Computed values

- Ta2RuSi2 in C2/m, neutral Ta vacancy, 30-atom cell: r²SCAN mean outward shift of the defect site's first shell of neighbours -0.025 Å, largest shift of a host atom 0.221 Å
- Sb2Se2Te in R3m, I_Te, 1 out of 7: optB88-vdW (remark: doubtful: it includes the strain energy of another functional's geometry) substitution energy -0.1 eV
- ZrFe5Ga7 in C2, V_Ga^0 (next to 6 Fe, 7 Ga and 1 Zr), 26-atom supercell, elemental reference states: r²SCAN defect formation energy 1.9 eV
- YFe2GeP in I4mm: SOGGA density of states within about 0.2 eV of the Fermi level 0.612 states/eV per atom